First-principles data

TiWC (No. 156) was studied in PBEsol, where its stiffness matrix element C13 equals 133.9 GPa, its stiffness matrix element C33 equals 485.0 GPa, its stiffness matrix element C44 equals 102.9 GPa, its Hill-averaged Poisson ratio equals 0.291, its longitudinal wave speed c_L in a polycrystal equals 6.214 km s⁻¹ and its v_t (polycrystal) equals 3.376 km s⁻¹.
Within PBE+D4, MgZnSe2 (R3m) is found to have a stiffness matrix element C13 of 34.73 GPa, a stiffness matrix element C33 of 92.55 GPa and a stiffness matrix element C44 of 15.07 GPa.
Within PBE, ScGaAl2N4 (No. 156) is found to have a stiffness matrix element C13 of 102.8 GPa, a stiffness matrix element C33 of 287.7 GPa, a stiffness matrix element C44 of 52.46 GPa, a Hill-averaged Poisson ratio of 0.306, a longitudinal wave speed c_L in a polycrystal of 8.272 km s⁻¹ and a v_t (polycrystal) of 4.375 km s⁻¹.
1T-tantalum(IV) sulfide (No. 164) was studied in LDA, where its stiffness matrix element C13 equals 18.65 GPa, its stiffness matrix element C33 equals 74.24 GPa and its stiffness matrix element C44 equals 28.00 GPa.
Within PBEsol, Sc2InGaS6 (No. 146) is found to have a stiffness matrix element C13 of 61.27 GPa, a stiffness matrix element C33 of 119.0 GPa, a stiffness matrix element C44 of 27.19 GPa, a Hill-averaged Poisson ratio of 0.352, a longitudinal wave speed c_L in a polycrystal of 5.678 km s⁻¹ and a v_t (polycrystal) of 2.714 km s⁻¹.
B5P3N2 (R3m) was studied in GFN1-xTB (tight binding), where its stiffness matrix element C13 equals 106.9 GPa, its stiffness matrix element C33 equals 533.3 GPa, its stiffness matrix element C44 equals 146.6 GPa, its Hill-averaged Poisson ratio equals 0.228, its empirically estimated Vickers hardness equals 22.59 GPa and its longitudinal wave speed c_L in a polycrystal equals 11.84 km s⁻¹.
Within PBEsol, GeSb2O6 (No. 146) is found to have a stiffness matrix element C13 of 15.39 GPa, a stiffness matrix element C33 of 222.2 GPa, a stiffness matrix element C44 of 34.19 GPa, a Hill-averaged Poisson ratio of 0.291, a longitudinal wave speed c_L in a polycrystal of 4.517 km s⁻¹ and a v_t (polycrystal) of 2.452 km s⁻¹.
ordered InSe0.5S0.5 (No. 160) was studied in PBEsol+D3(BJ), where its stiffness matrix element C13 equals 20.25 GPa, its stiffness matrix element C33 equals 49.98 GPa, its stiffness matrix element C44 equals 14.38 GPa and its Hill-averaged Poisson ratio equals 0.283.
TaTiC2 (No. 123) was studied in PBEsol, where its stiffness matrix element C13 equals 111.2 GPa, its stiffness matrix element C33 equals 718.6 GPa and its stiffness matrix element C44 equals 196.1 GPa.
Sc2Ge2S5 (P-3m1) was studied in rVV10, where its stiffness matrix element C13 equals 21.95 GPa, its stiffness matrix element C33 equals 63.11 GPa and its stiffness matrix element C44 equals 13.86 GPa.
RhNiAl2 (No. 123) was studied in PBE, where its stiffness matrix element C13 equals 149.3 GPa, its stiffness matrix element C33 equals 225.5 GPa and its stiffness matrix element C44 equals 112.5 GPa.
Within PBE+D3(BJ), ordered WSe1.5Te0.5 (No. 164) is found to have a stiffness matrix element C13 of 13.64 GPa, a stiffness matrix element C33 of 69.03 GPa, a stiffness matrix element C44 of 24.34 GPa and a Hill-averaged Poisson ratio of 0.187.